First-principles data

## clean monoclinic ZrO2(-111) surface, surface Zr atom (bonded to 6 O, and to Br of the adsorbate; 1.1 Å below the adsorbate-free surface's top heavy atom) beside intact adsorbed HBr, coverage = 0.75/nm2
HSE06 ΔSCF on r2SCAN+rVV10 geometries results
remark: its lab check passed, but had no case like this; its calibration, in a metal, may not carry over; at best metastable, as a reacted form is lower; less sure for a transition metal in a compound
binding energy Eb of the zirconium 3d5/2 level with respect to the vacuum level of the surface without adsorbates (calibrated to one measured line): 186.97 eV

## gaseous GaMe2(PH3)⁻, in loosely held pieces, anion of: dimethyl(phosphine)gallium
ωB97M-V//ωB97X-D3(BJ) results
multiplicity of the electronic ground state: 1

## amorphous InGaZnO4 surface with 6.9 OH groups per nm², band of the bend of OH bonded to Ga and In (the lower in wavenumber of 2 such; one mode per cell) at the reacting site before the step O-GaMe2* + H2O → O-GaMe(OH)* + CH4 (earlier: GaMe3 binds at O-H and loses Me as CH4), 1.2 nm² surface cell
rev-vdW-DF2 results
remark: such values missed their lab check in r2SCAN+rVV10; one small patch, and a learned potential made the glass
ω_harm: 774 cm^-1

## gallium nitride (GaN), (Sn_Ga–H_i) defect complex, spin magnetic moments of 0 and 1 μB in charge states +2 and +1, respectively, metastable in charge state +2
HSE06 results
remark: one charge is never the lowest (negative U); the pair isn't bound at some charges; from an extrapolated curve; such values missed their lab check
lattice relaxation energy in charge state +1, starting from the relaxed structure of charge state +2: 1.83 eV

## the reaction CH3OH* + Br* → CH3O* + HBr* on Mo(321) precovered with 6.3 Br per nm², 1.11 nm² cell
r2SCAN+rVV10//rev-vdW-DF2 results
remark: the same calculation in rev-vdW-DF2 missed its lab check on clean surfaces' barriers
activation energy Ea (reference: reactants adsorbed separately): 0.86 eV
reverse reaction barrier with respect to separately adsorbed products: 0.05 eV

## N2H4* → NH2NH* + H* on EtCp-precovered Ru(10-15) (1.8 EtCp/nm²), supercell area of 1.69 nm²
r2SCAN+rVV10//rev-vdW-DF2 results
remark: the same calculation in rev-vdW-DF2 missed its lab check on clean surfaces' barriers
activation energy from the adsorbed reactant: 0.67 eV
reverse reaction barrier with respect to separately adsorbed products: 1.79 eV

## single hafnium atom on free-standing monolayer 1H-MoS2 with O in place of both S atoms of one column
r2SCAN+rVV10 results
remark: not checked against measurements; the atom pulls one of the sheet's from its place
penetration barrier through the sheet from the landing site: 3.11 eV

## single niobium adatom at an A-type step, with its square microfacet, on Ir(111)
r2SCAN+rVV10 results
remark: this method missed its lab check on metal adatoms
adatom adsorption energy at the lower step edge, referenced to the isolated atom (negative if bound): -8.705 eV

## (110) surface of NiF2, reaction Ni(Me2amd)* + F* + H(Me2amd)(g) → Ni(Me2amd)2* + HF(g) (Me2amd = N,N'-dimethylacetamidinate) at a top Ni atom (originally bonded to 5 F), 1.20 nm² supercell
ωB97M-V//r2SCAN+rVV10 results
remark: not checked against measurements; crowded by its periodic images
reaction energy ΔE for taking up the ligand: 1.12 eV

## cubic dysprosium oxide, Sr_Dy defect, substitutional site 8a, coordination number 6 with O ligands, mean bond length at the site 2.28 Å
HSE06 results
remark: not checked against measurements
q_max (stable charge states): 1 e
lowest stable charge state: -1 e

## monoclinic hafnium oxide (P21/c), (Ca_Hf–W_Hf) defect complex, charge -1, spin 1/2, about C1 symmetry, nucleus: O with 1 W at 1.91 Å, 1 Hf at 2.03 Å and 1 Ca at 2.22 Å, 1.91 Å from the atom with the most spin
PBEsol on HSE06 geometries results
a_iso(¹⁷O): 2.22 MHz
¹⁷O anisotropic HFCC A_aniso (A∥ = A_iso + 2A_aniso): -4.02 MHz
spin density integrated over the atom's Voronoi cell: 0.029 electrons

## amorphous oxide of In and Ga in the atomic ratio 2:1, O atom (neighbours Ga at 1.90 Å (which has 4 O), In at 2.10 Å (5 O), In at 2.21 Å (5 O)), pristine, quenched model 3
LAK ΔSCF on r2SCAN geometries results
remark: not checked against measurements; a learned potential made the glass
ΔEB(O 1s) with respect to the pristine-film O average: -0.09 eV

## zinc blende Al0.75Sc0.25N with Mg on 4.17% of the cation sites and Zr on 4.17% of the cation sites, stress-free, one quasi-random Al32Sc12Zr2Mg2N48 cell
LDA results
remark: not checked against measurements
total energy relative to the wurtzite structure: 113.6 meV per formula unit

## gaseous InH3(C2H4), name: (ethylene)trihydridoindium
G0W0@ωB97X-D3(BJ)//ωB97X-D3(BJ) results
remark: not checked against measurements
negative of the energy of occupied level 8 relative to vacuum, counted from the highest, degenerate levels grouped: 23.9 eV
negative of the energy of occupied level 9 relative to vacuum, counted from the highest, degenerate levels grouped: 25.6 eV

## C2H4 adsorbed on Si-terminated PtSi(011) (axes b < a < c) precovered with 15.8 Si per nm², 1.58 nm² cell
rev-vdW-DF2 results
remark: the surface itself rearranges; the layer rearranges into a higher form than its reference, and a lower one may exist; the search may have missed a lower arrangement of the layer
shortest C-Si distance (adsorbate C, surface Si): 1.91 angstrom
C-H bond length of the adsorbed species: 1.10 angstrom
carbon–carbon bond length in the adsorbate: 1.55 angstrom

## amorphous In-Ga oxide (In:Ga = 1:1), Ga atom (bonded to 4 O at 1.84 to 1.89 Å), defect-free, quenched sample 5
HSE06 on r2SCAN geometries results
remark: such values missed their lab check; a learned potential made the glass
⁷¹Ga quadrupole coupling constant (C_Q): 9.5 MHz

## a Si dangling bond (backed by two C and one N) with Sb in place of the Si near the interface of nitrided SiO2 on 4H-SiC(11-20), 0.7 Å into the 4H-SiC from interface 1
HSE06 results
remark: one site in one model; its depth differs with its charge
net spin polarization N↑ − N↓ in charge state -2: 0.00 Bohr magnetons
shortest bond length of the Sb atom, to N, charge state -2: 2.151 angstrom
intrinsic atomic orbital charge, Sb atom, q = -2: 0.25 e

## amorphous In-Ga oxide (In:Ga = 1:5), O atom (bonded to 1 In and 2 Ga; to 2 Ga without the defect; 2.67 Å from the defect) at interstitial H (charge -1; as H on metal; nearest metals In at 1.7 Å, Ga at 2.3 Å, Ga at 2.7 Å, Ga at 2.9 Å and Ga at 3.0 Å)
r2SCAN results
remark: not checked against measurements; a learned potential made the glass; usually not the lowest form at this charge; includes a lasting rearrangement of the glass; without the cell's charged background, about 0.2 eV higher per unit of positive charge; with the core hole its sign may differ
O 1s BE shift (initial state only) vs. mean O BE of the defect-free film: -0.97 eV
initial-state O 1s core-level binding energy shift relative to the same atom in the defect-free structure: 0.52 eV

## (110) surface of CuCl, ligand transfer Cl* + Htfac → tfac* + HCl (tfac = trifluoroacetylacetonate), which hands tfac to a top Cu atom (originally bonded to 3 Cl), 1.60 nm² supercell
r2SCAN+rVV10 results
remark: the whole slab distorted, so it may not be the real surface
O-Cu distance of the newly formed bond in the product: 2.17 angstrom

## reactant complex of the gas-phase abstraction Ir(Me-amd)(CO)2 + OH → Ir(CH3NC(CH2)NCH3)(CO)2 + H2O, doublet; Me-amd: N,N'-dimethylacetamidinate
PBE0-D3(BJ)//ωB97X-D3(BJ) results
remark: not checked against measurements
ΔH_298 with respect to the isolated reactants: -116.4 kJ/mol

## interstitial C near the interface of Al2O3 on 4H-SiC(0001), 0.6 Å into the amorphous Al2O3 from interface 2, the C face, (000-1), of 4H-SiC against Al2O3, bonded to 1 C + 1 O at charge +2, bonded to 1 Al + 1 C + 1 O at charge -4
HSE06 results
remark: one site in one model; a metastable level; the glass itself may hold the carrier; includes a wider rearrangement of the stack; not converged with the cell's size; this method missed its lab check
-2/-3 CTL referenced to the 4H-SiC VBM: 2.14 eV
EC − ε(-2/-3) of 4H-SiC: 1.00 eV
thermodynamic charge-state transition energy (-2/-3) measured from the valence band top of amorphous Al2O3: 4.52 eV
EC − Et (-2/-3, a-Al2O3): 0.91 eV

## first transition state in the aqueous cleavage of the Si-N bond of Si(OSiH3)(NH2)2-NHSiH3 (a cluster model of silicon oxynitride) by HO2⁻ (keeping its O-O bond), 3 further explicit waters, etchant at 1 mol/L, associative path; at this point: Si-O forms
B3LYP-D4/C-PCM results
Si(central)–N(leaving) bond length: 1.718 angstrom
magnitude of the imaginary wavenumber: 108 cm^-1
silicon–oxygen separation along the forming bond: 2.499 angstrom
∠(incoming group···central atom–leaving group): 81 degrees

## aluminum arsenide (AlAs), V_As defect, net magnetization 0 μB (q = +3), 1 μB (q = +2)
HSE06 results
remark: one charge is never the lowest (negative U)
ΔQ (+3/+2): 3.69 amu^½ Å
maximum atomic displacement between charge states +3 and +2: 0.33 angstrom

## amorphous In-Ga-Zn-O (In:Ga:Zn = 1:2:1), O atom (bonded to 2 Ga and 1 Zn; 3.79 Å from the defect) at an O vacancy (charge +2; the missing O was bonded to 2 In, 1 Ga and 1 Zn; nearest metals Ga at 2.1 Å, In at 2.3 Å, Zn at 2.6 Å, In at 3.1 Å and Zn at 3.3 Å)
r2SCAN results
remark: not checked against measurements; a learned potential made the glass; without the cell's charged background, about 0.2 eV higher per unit of positive charge; with the core hole its sign may differ
O 1s BE shift (initial state only) vs. mean O BE of the defect-free film: -0.15 eV
initial-state O 1s core-level binding energy shift relative to the same atom in the defect-free structure: -0.10 eV

## cobalt adatom on titanium (0001)
RPBE results
remark: the same calculation in r2SCAN+rVV10 missed its lab check on barriers; the adatom is metastable, as it's lower once it enters or rearranges the surface; functionals disagree on its spin
adatom–surface atom exchange barrier, Eex: 1.333 eV

## Rh(111)/Pca2_1-Hf0.5Zr0.5O2(111)/Rh(111) junction in short circuit, 6 cation planes thick, ordered alloy, fcc Rh strained to fit the film, abrupt single-domain model, polarization counted from cubic fluorite, with 1/2 N added for each outermost cation at its top interface, polarized toward the top interface
LDA on r2SCAN+rVV10 geometries results
remark: not checked against measurements
change in the top electron barrier on going from the stoichiometric to the off-stoichiometric interface: 0.19 eV

## encounter complex in the gas-phase protolytic reaction of WBr5 with HCOOH yielding W(HCOO)Br4 and HBr, multiplicity: doublet
ωB97X-D3(BJ) results
tungsten–bromine distance for the bond that the reaction cleaves: 2.54 angstrom
W-Br Mayer bond order (bond broken by the reaction): 0.84
hydrogen–oxygen distance for the bond that the reaction cleaves: 1.00 angstrom
H-O Mayer bond order (bond broken by the reaction): 0.85
r_W–O (bond formed during the reaction): 2.23 angstrom
Mayer bond order of the new W–O bond made by the reaction: 0.37

## amorphous oxide of In and Ga in the atomic ratio 1:2, 108 O atoms, pristine, quenched model 8
r2SCAN results
remark: not checked against measurements; a learned potential made the glass
mean O 1s core-level binding-energy shift in the initial-state approximation for the 3 sites bonded to 2 Ga, with respect to the mean of all O sites: -1.02 eV
mean O 1s core-level binding-energy shift in the initial-state approximation for the 15 sites bonded to 3 Ga, with respect to the mean of all O sites: 0.31 eV
mean O 1s core-level binding-energy shift in the initial-state approximation for the 21 sites coordinated by 2 In and 1 Ga, referenced to the mean of all O sites: -0.23 eV
mean O 1s core-level binding-energy shift in the initial-state approximation for the 10 sites coordinated by 2 In and 2 Ga, referenced to the mean of all O sites: -0.02 eV
mean O 1s core-level binding-energy shift in the initial-state approximation for the 49 sites coordinated by 1 In and 2 Ga, referenced to the mean of all O sites: 0.04 eV
mean O 1s core-level binding-energy shift in the initial-state approximation for the 4 sites coordinated by 1 In and 3 Ga, referenced to the mean of all O sites: 0.13 eV

## Mo substituting for Sc at the Σ11 (113)[1-10] symmetric tilt grain boundary of L1₂ Al3Sc, solute coverage of 0.9 nm⁻²
LAK + Landauer transport results
remark: the same calculation in r2SCAN missed its lab check on pure metals' clean boundaries; may not be converged
solute contribution to the specific grain boundary resistance: 0.020 fΩ m²
area-specific resistance: 1.79 fΩ m²
average reflection probability R: 50.6 %
areal Landauer conductance: 0.2821 ×10¹⁵ S/m²

## amorphous In-Zn oxide (In:Zn = 5:1), O atom (bonded to 4 In at 2.18 to 2.45 Å), defect-free, quenched sample 5
HSE06 on r2SCAN geometries results
remark: such values missed their lab check; a learned potential made the glass; the sign means little, as η is near 1
¹⁷O quadrupolar coupling constant C_Q: -2.87 MHz

## the aqueous equilibrium [Mn(C6H5O7)(H2O)4]⁻ + H2O ⇌ [Mn(C6H5O7)(OH)(H2O)4]²⁻ + H⁺, ligand, in any protonation state: citrate
PBE0-D3(BJ)/SMD//B3LYP-D4 with no outer waters and a literature proton hydration energy results
remark: the same calculation in ωB97M-V/SMD missed its lab check; the method's mean absolute error on like measurements is 4.1 log units
dissociation constant (pKa, 25 °C): 17.2

## amorphous oxide of Ga and Zn in the atomic ratio 1:1, O atom (bonded to 3 Ga; 3.90 Å from the defect) at interstitial H (charge -1; as a hydroxyl; nearest metals Zn at 2.4 Å, Ga at 2.4 Å, Zn at 2.4 Å, Zn at 2.6 Å and Ga at 3.2 Å)
r2SCAN results
remark: such values missed their lab check; a learned potential made the glass; metals trap two of the electrons; includes a lasting rearrangement of the glass
¹⁷O quadrupolar coupling constant C_Q: 5.25 MHz
quadrupolar asymmetry: 0.25